Calculated properties

Sn3AsS2 in I4/mmm; r2SCAN; distance between the nearest tin and sulfur atoms 2.80 Å; distance between the nearest tin and arsenic atoms 2.87 Å